- cubic LaMgPt4 in F-43m: r²SCAN mean Bader basin volume V_Bader of La 19.5 Å^3, mean Bader basin volume V_Bader of Mg 7.2 Å^3, mean Bader basin volume V_Bader of Pt 21.3 Å^3
- Pa3Be2Si4 in C2/m: r²SCAN mean Bader basin volume V_Bader of Pa 21.6 Å^3, mean Bader basin volume V_Bader of Be 4.5 Å^3, mean Bader basin volume V_Bader of Si 21.1 Å^3
- paralstonite barium calcium carbonate: r²SCAN mean Bader basin volume V_Bader of Ba 23.4 Å^3, mean Bader basin volume V_Bader of Ca 12.1 Å^3, mean Bader basin volume V_Bader of C 3.0 Å^3, mean Bader basin volume V_Bader of O 15.3 Å^3
- Cs2NaMoF6 in Fm-3m: r2SCAN+U mean Bader basin volume V_Bader of Cs 31.2 Å^3, mean Bader basin volume V_Bader of Na 8.4 Å^3, mean Bader basin volume V_Bader of Mo 12.3 Å^3, mean Bader basin volume V_Bader of F 15.0 Å^3
- Cs2Ag2HgCl6 in R-3m: r2SCAN+rVV10 mean Bader basin volume V_Bader of Cs 40.3 Å^3, mean Bader basin volume V_Bader of Ag 22.3 Å^3, mean Bader basin volume V_Bader of Hg 19.5 Å^3, mean Bader basin volume V_Bader of Cl 31.7 Å^3
- Rb2ZnNp3O12 in C2/m: r2SCAN+U mean Bader basin volume V_Bader of Rb 31.3 Å^3, mean Bader basin volume V_Bader of Zn 8.5 Å^3, mean Bader basin volume V_Bader of Np 13.6 Å^3, mean Bader basin volume V_Bader of O 16.3 Å^3
- trigonal CaMgMnF6 in P-31c: r2SCAN+U mean Bader basin volume V_Bader of Ca 11.7 Å^3, mean Bader basin volume V_Bader of Mg 4.5 Å^3, mean Bader basin volume V_Bader of Mn 10.4 Å^3, mean Bader basin volume V_Bader of F 14.7 Å^3
- cubic Ti3PtAl2N in Fd-3m: r²SCAN mean Bader basin volume V_Bader of Ti 10.7 Å^3, mean Bader basin volume V_Bader of Pt 32.0 Å^3, mean Bader basin volume V_Bader of Al 9.7 Å^3, mean Bader basin volume V_Bader of N 12.2 Å^3
- trigonal Na2Sn(PO4)2 in P-3: r²SCAN mean Bader basin volume V_Bader of Na 9.3 Å^3, mean Bader basin volume V_Bader of Sn 9.5 Å^3, mean Bader basin volume V_Bader of P 2.8 Å^3, mean Bader basin volume V_Bader of O 16.2 Å^3
- orthorhombic Ca4Ga3Si in Pmm2: r²SCAN mean Bader basin volume V_Bader of Ca 15.9 Å^3, mean Bader basin volume V_Bader of Ga 35.0 Å^3, mean Bader basin volume V_Bader of Si 36.6 Å^3
- orthorhombic Li2PdPb2 in Fddd: r²SCAN mean Bader basin volume V_Bader of Li 4.0 Å^3, mean Bader basin volume V_Bader of Pd 28.4 Å^3, mean Bader basin volume V_Bader of Pb 35.6 Å^3
- MgRhIrZn in F-43m: r²SCAN mean Bader basin volume V_Bader of Mg 4.8 Å^3, mean Bader basin volume V_Bader of Rh 18.5 Å^3, mean Bader basin volume V_Bader of Ir 22.0 Å^3, mean Bader basin volume V_Bader of Zn 10.8 Å^3
- rhombohedral CoPuF6 in R-3: r2SCAN+U mean Bader basin volume V_Bader of Co 9.1 Å^3, mean Bader basin volume V_Bader of Pu 16.5 Å^3, mean Bader basin volume V_Bader of F 16.0 Å^3
- cubic Ca6SnO8 in Fm-3m: r²SCAN mean Bader basin volume V_Bader of Ca 11.9 Å^3, mean Bader basin volume V_Bader of Sn 10.1 Å^3, mean Bader basin volume V_Bader of O 16.6 Å^3
- orthorhombic SrTi4N6 in Cmcm: r²SCAN mean Bader basin volume V_Bader of Sr 14.3 Å^3, mean Bader basin volume V_Bader of Ti 7.6 Å^3, mean Bader basin volume V_Bader of N 12.7 Å^3
- cubic Sc2V2O7 in Fd-3m: r2SCAN+U mean Bader basin volume V_Bader of Sc 8.6 Å^3, mean Bader basin volume V_Bader of V 6.8 Å^3, mean Bader basin volume V_Bader of O 11.9 Å^3
- cubic Rb2Hg(CN)4 in Fd-3m: r2SCAN+rVV10 mean Bader basin volume V_Bader of Rb 28.3 Å^3, mean Bader basin volume V_Bader of Hg 25.3 Å^3, mean Bader basin volume V_Bader of C 14.9 Å^3, mean Bader basin volume V_Bader of N 23.7 Å^3
- orthorhombic CaFeO(AsO4) in P212121: r2SCAN+U mean Bader basin volume V_Bader of Ca 12.4 Å^3, mean Bader basin volume V_Bader of Fe 7.8 Å^3, mean Bader basin volume V_Bader of As 7.6 Å^3, mean Bader basin volume V_Bader of O 14.6 Å^3
- tetragonal Y5CuGa4 in P4/mmm: r²SCAN mean Bader basin volume V_Bader of Y 17.1 Å^3, mean Bader basin volume V_Bader of Cu 25.3 Å^3, mean Bader basin volume V_Bader of Ga 28.2 Å^3
- hexagonal RbK3ZnSb2 in P63/mmc: r2SCAN+rVV10 mean Bader basin volume V_Bader of Rb 34.7 Å^3, mean Bader basin volume V_Bader of K 25.4 Å^3, mean Bader basin volume V_Bader of Zn 31.5 Å^3, mean Bader basin volume V_Bader of Sb 64.4 Å^3
- Nb2VSi2 in P4/mbm: r²SCAN mean Bader basin volume V_Bader of Nb 14.9 Å^3, mean Bader basin volume V_Bader of V 12.2 Å^3, mean Bader basin volume V_Bader of Si 16.6 Å^3
- triclinic MgGaSn in P-1: r²SCAN mean Bader basin volume V_Bader of Mg 7.5 Å^3, mean Bader basin volume V_Bader of Ga 27.2 Å^3, mean Bader basin volume V_Bader of Sn 33.3 Å^3
- triclinic Mn(SO4)F in P-1: r2SCAN+U mean Bader basin volume V_Bader of Mn 7.8 Å^3, mean Bader basin volume V_Bader of S 3.4 Å^3, mean Bader basin volume V_Bader of O 15.0 Å^3, mean Bader basin volume V_Bader of F 14.3 Å^3
- monoclinic gallium(III) selenide in C2/m: r2SCAN+rVV10 mean Bader basin volume V_Bader of Ga 14.3 Å^3, mean Bader basin volume V_Bader of Se 32.2 Å^3